{"formula": "Ti4Sb", "sg": "Imma", "xc": "DFT-r2SCAN", "magnetic moment per atom [Bohr magnetons per atom]": 0.21}
{"formula": "InKSiSe2S", "sg": "C2/m", "xc": "r2SCAN+rVV10", "average Bader charge of K [e]": 0.83, "average Bader charge of In [e]": 0.60, "average Bader charge of Si [e]": 2.43, "average Bader charge of Se [e]": -1.22, "average Bader charge of S [e]": -1.43}
{"formula": "MoSi", "sg": "Cmcm", "xc": "DFT-r2SCAN", "average Bader charge of Mo [e]": 0.27, "average Bader charge of Si [e]": -0.27}
{"formula": "Ag4GaAl8", "sg": "Pm", "xc": "DFT-r2SCAN", "ΔEf [eV/atom]": 0.07}
{"formula": "LaAgGa", "sg": "Imm2", "xc": "DFT-r2SCAN", "main component Vzz of the EFG tensor at Ag [×10²¹ V/m²]": 16.9, "η of the EFG at Ag": 0.12, "main component Vzz of the EFG tensor at Ga [×10²¹ V/m²]": 3.60, "η of the EFG at Ga": 0.25, "Ga NQCC (absolute value) [MHz]": 14.9, "highest NQR transition frequency for Ga [MHz]": 7.52}
{"formula": "AgNaKSb", "sg": "P2_1/m", "xc": "r2SCAN+rVV10", "ΔEf [eV/atom]": -0.45}
{"formula": "AgLa", "sg": "Cmcm", "xc": "DFT-r2SCAN", "average Bader volume per La atom [Å^3]": 27.1, "average Bader volume per Ag atom [Å^3]": 30.3}
{"formula": "VPaAgS4", "sg": "Imma", "xc": "DFT-r2SCAN", "average Bader charge of Ag [e]": 0.47, "average Bader charge of Pa [e]": 2.31, "average Bader charge of V [e]": 1.38, "average Bader charge of S [e]": -1.04}